Calculated properties

With RPBE//r²SCAN+rVV10, we obtain for butylphosphonic acid adsorbed on clean Pt(111) surface (1.07 nm² supercell) (remark: not checked against measurements; its electronic state is in doubt) a molecular adsorption energy (negative if bound) of 0.30 eV.

With DD-PBE0 on HSE06 geometries, we obtain for Sn_Ti in anatase TiO2 [I41/amd] (spin-1/2 center with charge +1 and roughly C_2v symmetry) a net spin on all the O atoms of 1.06 electrons, a net spin on all the Sn atoms of 0.00 electrons and a net spin on all the Ti atoms of -0.06 electrons.

Calculations on the gas-phase dissociation SnPhCl3 → SnCl3 + Ph with PBE0-D3(BJ)//ωB97X-D3(BJ) (remark: not checked against measurements) yield a bond dissociation energy at 0 K of 3.15 eV.

Calculations on SiCl3N(C(CH3)(NCH(CH3)2))(CH(CH3)2) adsorbed on the mixed Co/Si termination of CoSi(100) with r²SCAN+rVV10//rev-vdW-DF2 (remark: the same calculation in rev-vdW-DF2 missed its lab check on binding energies; a lower, chelated state may have been missed; the slab's lower magnetic state isn't used) yield a harmonic free energy of adsorption at 10 Pa (200 °C) of 0.30 eV, a harmonic free energy of adsorption at 10 Pa (300 °C) of 0.60 eV and a harmonic free energy of adsorption at 10 Pa (400 °C) of 0.89 eV.

With HSE06 on r²SCAN+rVV10 geometries, we obtain for a 3-monolayer-thick InSe film stacked AbbA/BccB/CaaC from bottom to top (stacking order: bottom → top, anions: uppercase) (remark: not checked against measurements) a computed band gap of 1.63 eV.

With scalar-relativistic PBE0, we obtain for a single gas-phase pair of neutral Rb and La atoms (vs. Ecm, classical scattering on the repulsive part of V(r), lowest state found) (remark: not checked against measurements) a momentum-transfer cross section (at 100 eV) of 5.90 Å², a momentum-transfer cross section (at 300 eV) of 3.56 Å², a momentum-transfer cross section (at 1000 eV) of 1.88 Å² and a momentum-transfer cross section (at 3000 eV) of 0.997 Å².

Calculations on the gas-phase reaction MoCl5(NMe2) → MoCl5 + NMe2 with a collision-limit estimate on ωB97M-V//PBE0-D3(BJ) (remark: not checked against measurements; unsure, as CCSD(T) disagrees; spin-contaminated) yield a log10 of an upper bound on the high-pressure rate constant in s⁻¹ (200 °C) of 7.4, a log10 of an upper bound on the high-pressure rate constant in s⁻¹ (300 °C) of 9.5 and a log10 of an upper bound on the high-pressure rate constant in s⁻¹ (400 °C) of 11.0.

With HSE06 hybrid DFT, we obtain for the F_i–O_i complex in zinc-blende SiGe (alloy with ordered site occupancies, energetically preferred defect structure taken separately for each charge) (remark: not checked against measurements) a relaxation volume (charge +1, Fermi level at the valence band top) of 23.4 Å³, a relaxation volume (charge +1, Fermi level at the conduction band bottom) of 20.6 Å³, a slope of the formation energy with tensile biaxial strain in the (001) plane (charge +1, Fermi level at the valence band top, minimum over orientations) of -168 meV/%, a slope of the formation energy with tensile biaxial strain in the (001) plane (charge +1, Fermi level at the valence band top, maximum over orientations) of -146 meV/%, a slope of the formation energy with tensile strain under uniaxial stress along [110] (charge +1, Fermi level at the valence band top, minimum over orientations) of -120 meV/% and a slope of the formation energy with tensile strain under uniaxial stress along [110] (charge +1, Fermi level at the valence band top, maximum over orientations) of -21 meV/%.

Calculations on gaseous SiCpH (name: (cyclopentadienyl)hydridosilicon) with ωB97X-D3(BJ) yield a zero-point energy of 2.487 eV.

With r²SCAN on r²SCAN+rVV10 geometries, we obtain for a surface Mo atom (bonded to H and 10 Mo, and to C of the adsorbate; level with the adsorbate-free surface's top heavy atom; one of 3 alike) beside intact adsorbed (2,4-dimethylpentadienyl)(ethylcyclopentadienyl)ruthenium on clean Mo(110) surface (adsorbate coverage of 0.89 per nm²) (remark: partly dissociated, with a bond stretched by over 18%) a Bader charge of Mo (ground state) of 0.11 e, a Bader charge of Mo (with the core hole, counting its charge) of -0.33 e and a range of the initial-state Mo 3d5/2 shifts over the like atoms (highest less lowest) of 0.08 eV.

With scalar-relativistic r²SCAN, we obtain for a single gas-phase pair of neutral Mg and In atoms (lowest electronic state found, unrestricted calculation) an expectation value of S² (0.5 Å apart) of 0.76, an expectation value of S² (0.6 Å apart) of 0.76, an expectation value of S² (0.7 Å apart) of 0.76, an expectation value of S² (0.8 Å apart) of 0.75, an expectation value of S² (0.9 Å apart) of 3.75 and an expectation value of S² (1 Å apart) of 3.75.

Calculations on the recoil ejection of Br from the surface of H/Si(100)-(2×1) (1 H per dimer atom, then H → Br at 3.4 nm⁻²) (outermost Br coordinated to 1 Si of the surface, kicked straight out along the normal, lateral cell area 1.18 nm², 0 K) with RPBE on r²SCAN geometries (remark: the same calculation in r2SCAN missed its lab check on differences between elements' cohesive energies) yield a frozen-atom removal energy (to take neutral Br far away with every atom frozen) of 3.33 eV.

With r²SCAN on r²SCAN+rVV10 geometries, we obtain for a C atom (in C4H12N2Zr; bonded to 3 H and N; one of 4 alike) of the adsorbed product of the step O-H* + O-Zr(NMe2)3* → (O)2Zr(NMe2)2* + HNMe2 (earlier: Zr(NMe2)4 binds at O-H and loses NMe2 as HNMe2) on hydroxylated (0001) surface of α-Al2O3 with a bridging OH density of 15.3 nm⁻² (adsorbate coverage of 0.73 per nm²) (remark: the product may have lower forms) a Bader charge of C (ground state) of 0.36 e, a Bader charge of C (with the core hole, counting its charge) of -0.75 e, an adsorbate's gain of Bader electrons with the core hole (which overstates the charge transfer) of 0.14 and a range of the initial-state C 1s shifts over the like atoms (highest less lowest) of 0.29 eV.

Calculations on the reaction O-GaMe2* + H2O → O-GaMe(OH)* + CH4 (co-reactant's ligand exchange; following O-H* + GaMe3 → O-GaMe2* + CH4; the grafted Ga is bonded to one O and one OH of the surface) on OH-terminated α-cristobalite SiO2(101), 4.9 single SiOH/nm² (1.63 nm² surface cell) with transition-state theory on r²SCAN+rVV10 (remark: this method missed its lab check on barriers) yield a log10 of the rate of crossing the barrier in s⁻¹ (from the gas at 1 Torr, per free site, 200 °C) of -0.8, a log10 of the rate of crossing the barrier in s⁻¹ (from the gas at 1 Torr, per free site, 300 °C) of -0.5, a log10 of the rate of crossing the barrier in s⁻¹ (from the gas at 1 Torr, per free site, 400 °C) of -0.2, a log10 of the rate constant of crossing the barrier in s⁻¹ (from the adsorbed state, 100 °C) of -2.1, a log10 of the rate constant of crossing the barrier in s⁻¹ (from the adsorbed state, 200 °C) of 0.8 and a log10 of the rate constant of crossing the barrier in s⁻¹ (from the adsorbed state, 300 °C) of 2.6.

With r2SCAN meta-GGA, we obtain for P21/c HfO2 co-doped with 6.25% Y on the cation sublattice and 3.12% F on the anion sublattice (zero pressure, one Hf30Y2O62F2 SQS) a mean static permittivity (at fixed strain) of 17.4, a lowest principal static permittivity (at fixed strain) of 14.5, a middle principal static permittivity (at fixed strain) of 18.1 and a highest principal static permittivity (at fixed strain) of 19.5.

Calculations on alpha-Hf (r2SCAN-optimized geometry) with DFT (PBEsol) yield a mean Fermi velocity of 4.84 ×10⁵ m/s.